Calculated properties

crystal; symmetry; theory; remark; E_form [eV/atom]
Pd₃Se; Cmcm, No. 63; BLYP; doubtful: it includes the strain energy of another functional's geometry; 0.00